tetragonal Sr₂ZnMoO₆, W(Mo), 1 out of 4; GGA-PBEsol; substitution energy: -1.04 eV
GeSi₂N₄ (space group Cc), Ga(Ge), 1 out of 4; GGA-PBE; substitution energy: 0.69 eV
α-Si₃N₄, C(N) (site 4 of 4), 1 out of 16; PBE+D3(BJ) (remark: doubtful: it includes the strain energy of another functional's geometry); substitution energy: 3.76 eV
Sc₂Nb₂BC (space group Cm), S(C) (next to 4 Nb and 2 Sc), 1 out of 4; GGA-PBE; substitution energy: -1.15 eV